Calculated properties

crystal  space group  functional  result
RbTl2Zn2F7  I4/mmm  r2SCAN  principal component of the electric field gradient at the zinc site -1.72 ×10²¹ V/m²; quadrupole asymmetry parameter for zinc 0.00; abs(CQ) for Zn 5.07 MHz; highest zero-field quadrupole resonance frequency of the Zn nuclei 1.52 MHz
orthorhombic LaAuO2  Immm  r2SCAN  bulk modulus B 85 GPa
rhombohedral ScRh3Si7  R-3c  r2SCAN  ε2^inter(3 eV) 22; ε2^inter(5 eV) 15
monoclinic Ca5YbO6  C2/m  r2SCAN  average atomic basin volume of calcium from Bader analysis 11.7 Å³; average atomic basin volume of ytterbium from Bader analysis 14.2 Å³; average atomic basin volume of oxygen from Bader analysis 15.5 Å³
orthorhombic BaMg2Ir  Cmcm  r2SCAN  ε2^inter(3 eV) 10; ε2^inter(5 eV) 3.4
trigonal TlPd2Se3  P-3m1  r2SCAN  Bader partial charge averaged over Tl sites 0.56 e; Bader partial charge averaged over Pd sites 0.17 e; Bader partial charge averaged over Se sites -0.30 e
triclinic C5H8O3S  P-1  r2SCAN+rVV10  me* at 26° from the (010) plane normal 3.6 m_e; me* at 25° from a 6.7 m_e; conduction-band effective mass at 19° from the c axis 10 m_e
triclinic TaH6C2O2Br3  P-1  r2SCAN+rVV10  hole effective mass at 4 degrees from the crystallographic c direction 4.7 m_e; mh at 6° to [100] 10 m_e; effective mass of holes at 3° to the ac-plane normal 48 m_e
PrPd2Si  Pnma  r2SCAN  Pr 5d projected DOS at the Fermi level (states/eV per Pr atom) 0.58; Pd 4d projected DOS at the Fermi level (states/eV per Pd atom) 0.19; Si 3p projected DOS at the Fermi level (states/eV per Si atom) 0.42
orthorhombic MgZn2Ga3  Cmmm  r2SCAN  average volume per atom 16.6 A^3/atom
Ra3Sc2S6  I4/mmm  r2SCAN+rVV10  principal component of the electric field gradient at the scandium site 2.81 ×10²¹ V/m²; quadrupole asymmetry parameter for scandium 0.00; abs(CQ) for Sc 15.0 MHz; highest zero-field quadrupole resonance frequency of the Sc nuclei 3.20 MHz
CaAg5Ga7  Imm2  r2SCAN  optical absorption per unit volume of a small spherical particle in water between 400 and 700 nm 11 μm²/μm³; optical absorption per unit volume of a small spherical particle in water between 700 and 1350 nm 2.6 μm²/μm³